We ran CCSD(T)//ωB97X-D3(BJ) on the gas-phase dissociative ionization e⁻ + Si(NMe2)(OEt) → Si(NMe2)⁺ + OEt + 2 e⁻ (remark: not checked against measurements; a structure keeps a stray imaginary mode) and found that its thermodynamic threshold energy at 0 K is 11.02 eV.
When the electron-induced dipolar dissociation of gaseous MoO2ClI into I⁻ and MoO2Cl⁺ is calculated with r²SCAN-D4//ωB97X-D3(BJ) (remark: not checked against measurements), the thermodynamic threshold energy at 0 K is 9.24 eV.
When the dissociative (e,2e) reaction of gas-phase RuBr(CO)3 leading to neutral Ru(CO)3 and the Br⁺ ion is calculated with CCSD(T)//ωB97X-D3(BJ) (remark: not checked against measurements), the thermodynamic threshold energy at 0 K is 14.63 eV.
When the electron-induced dipolar dissociation of gaseous HfOF2 into O⁻ and HfF2⁺ is calculated with ωB97M-V//ωB97X-D3(BJ) (remark: not checked against measurements), the thermodynamic threshold energy at 0 K is 13.03 eV.
When the electron-induced dipolar dissociation of gaseous InF2(OH) into F⁻ and InF(OH)⁺ is calculated with CCSD(T)//ωB97X-D3(BJ) (remark: not checked against measurements), the thermodynamic threshold energy at 0 K is 9.52 eV.
When the gas-phase dissociative electron attachment e⁻ + Si2H4 → Si2H3 + H⁻ (parent molecule: disilene) is calculated with B2GP-PLYP-D3(BJ)//ωB97X-D3(BJ) (remark: not checked against measurements), the thermodynamic threshold energy at 0 K is 2.81 eV.
We ran PBE0-D3(BJ)//ωB97X-D3(BJ) on the H-loss channel forming SiHI⁻ in DEA to gaseous SiH2I (remark: not checked against measurements) and found that its thermodynamic threshold energy at 0 K is 0.97 eV.
We ran PBE0-D3(BJ)//ωB97X-D3(BJ) on the electron-induced dipolar dissociation of gaseous TaO(NH2)3 into O⁻ and Ta(NH2)3⁺ (remark: not checked against measurements) and found that its thermodynamic threshold energy at 0 K is 12.40 eV.
When the gas-phase dissociative ionization e⁻ + HfMeCl3 → HfCl3⁺ + CH3 + 2 e⁻ is calculated with r²SCAN-D4//ωB97X-D3(BJ) (remark: not checked against measurements), the thermodynamic threshold energy at 0 K is 10.97 eV.
We ran B2GP-PLYP-D3(BJ)//ωB97X-D3(BJ) on the gas-phase dipolar dissociation e⁻ + RuBr2(CO)2 → RuBr2(CO)⁻ + CO⁺ + e⁻ (remark: not checked against measurements) and found that its thermodynamic threshold energy at 0 K is 12.57 eV.
When the capture of a free electron by vapor-phase C2HF with dissociation to CF⁻ + CH (parent molecule: fluoroacetylene) is calculated with B2GP-PLYP-D3(BJ)//ωB97X-D3(BJ) (remark: not checked against measurements), the thermodynamic threshold energy at 0 K is 7.07 eV.
When the gas-phase dissociative electron attachment e⁻ + HfCl3(OMe) → HfCl2(OMe)⁻ + Cl is calculated with ωB97M-V//ωB97X-D3(BJ) (remark: not checked against measurements), the thermodynamic threshold energy at 0 K is 4.36 eV.
We ran PBE0-D3(BJ)//ωB97X-D3(BJ) on the gas-phase dissociative electron attachment e⁻ + RuCp(allyl)(CO) → Ru(allyl)(CO)⁻ + Cp (remark: not checked against measurements; a ground state's spin is unsure) and found that its thermodynamic threshold energy at 0 K is 3.26 eV.
When the capture of a free electron by vapor-phase MoBr2(CO)3 with dissociation to MoBr2(CO)2⁻ + CO is calculated with B2GP-PLYP-D3(BJ)//ωB97X-D3(BJ) (remark: not checked against measurements; a ground state's spin is unsure), the thermodynamic threshold energy at 0 K is -1.93 eV.
When the O-loss channel forming IrOCl⁻ in DEA to gaseous IrO2Cl is calculated with PBE0-D3(BJ)//ωB97X-D3(BJ) (remark: not checked against measurements; a ground state's spin is unsure), the thermodynamic threshold energy at 0 K is 2.11 eV.
When the gas-phase dissociative ionization e⁻ + BF3(NCMe) → BF2(NCMe) + F⁺ + 2 e⁻ (NCMe: acetonitrile) is calculated with ωB97M-V//ωB97X-D3(BJ) (remark: not checked against measurements), the thermodynamic threshold energy at 0 K is 23.32 eV.
When the gas-phase dissociative ionization e⁻ + TiCpBr2 → TiCpBr⁺ + Br + 2 e⁻ is calculated with r²SCAN-D4//ωB97X-D3(BJ) (remark: not checked against measurements), the thermodynamic threshold energy at 0 K is 10.68 eV.
When the gas-phase ion-pair formation e⁻ + Ca(OH) → Ca⁺ + OH⁻ + e⁻ is calculated with ωB97M-V//ωB97X-D3(BJ) (remark: not checked against measurements), the thermodynamic threshold energy at 0 K is 8.35 eV.
When the gas-phase dissociative electron attachment e⁻ + In(C5Me5)Me → In(C5Me5) + CH3⁻ is calculated with r²SCAN-D4//ωB97X-D3(BJ) (remark: not checked against measurements), the thermodynamic threshold energy at 0 K is 0.42 eV.
When the gas-phase dissociative ionization e⁻ + InH2Ph → InHPh⁺ + H + 2 e⁻ is calculated with PBE0-D3(BJ)//ωB97X-D3(BJ) (remark: not checked against measurements), the thermodynamic threshold energy at 0 K is 9.03 eV.
When the gas-phase dissociative ionization e⁻ + In(allyl)3 → In(allyl)2 + allyl⁺ + 2 e⁻ is calculated with ωB97M-V//ωB97X-D3(BJ) (remark: not checked against measurements), the thermodynamic threshold energy at 0 K is 9.93 eV.
We ran PBE0-D3(BJ)//ωB97X-D3(BJ) on the PF3⁻ + Mo(CO)2 fragmentation channel in DEA to gaseous Mo(CO)2(PF3) (remark: not checked against measurements; a ground state's spin is unsure) and found that its thermodynamic threshold energy at 0 K is 2.70 eV.
When the gas-phase reaction e + Ni(C2H4)(CO)2 → CO⁺ + Ni(C2H4)(CO) + 2e is calculated with PBE0-D3(BJ)//ωB97X-D3(BJ) (remark: not checked against measurements), the thermodynamic threshold energy at 0 K is 15.66 eV.
When the F-loss channel forming SeO⁻ in DEA to gaseous SeOF is calculated with B2GP-PLYP-D3(BJ)//ωB97X-D3(BJ) (remark: not checked against measurements), the thermodynamic threshold energy at 0 K is 1.98 eV.
When the electron-induced dipolar dissociation of gaseous CrO2Cl into O⁻ and CrOCl⁺ is calculated with B2GP-PLYP-D3(BJ)//ωB97X-D3(BJ) (remark: not checked against measurements; spin-contaminated; a ground state's spin is unsure), the thermodynamic threshold energy at 0 K is 11.46 eV.
When the gas-phase ion-pair formation e⁻ + SiF(NMe2)2 → SiF(NMe2)⁺ + NMe2⁻ + e⁻ is calculated with PBE0-D3(BJ)//ωB97X-D3(BJ) (remark: not checked against measurements), the thermodynamic threshold energy at 0 K is 10.28 eV.
We ran B2GP-PLYP-D3(BJ)//ωB97X-D3(BJ) on the gas-phase dissociative electron attachment e⁻ + SiF3(NEt2) → SiF2(NEt2)⁻ + F (remark: not checked against measurements) and found that its thermodynamic threshold energy at 0 K is 5.25 eV.
When the gas-phase ion-pair formation e⁻ + 4-MeOC6H4NH2 → C7H8NO⁺ (SMILES COc1ccc([NH])cc1) + H⁻ + e⁻ (parent molecule: 4-methoxyaniline) is calculated with PBE0-D3(BJ)//ωB97X-D3(BJ) (remark: not checked against measurements), the thermodynamic threshold energy at 0 K is 10.18 eV.
When the gas-phase dissociative electron attachment e⁻ + Li(OH) → Li⁻ + OH is calculated with ωB97M-V//ωB97X-D3(BJ) (remark: not checked against measurements), the thermodynamic threshold energy at 0 K is 3.92 eV.
When the gas-phase dipolar dissociation e⁻ + GaBr3(C2H4) → GaBr3⁻ + C2H4⁺ + e⁻ is calculated with B2GP-PLYP-D3(BJ)//ωB97X-D3(BJ) (remark: not checked against measurements), the thermodynamic threshold energy at 0 K is 8.72 eV.
We ran r²SCAN-D4//ωB97X-D3(BJ) on the capture of a free electron by vapor-phase GeO(OH)2 with dissociation to GeO(OH)⁻ + OH (remark: not checked against measurements) and found that its thermodynamic threshold energy at 0 K is 0.92 eV.
When the gas-phase dissociative ionization e⁻ + SiF2(OiPr) → SiF2⁺ + OiPr + 2 e⁻ is calculated with CCSD(T)//ωB97X-D3(BJ) (remark: not checked against measurements), the thermodynamic threshold energy at 0 K is 13.74 eV.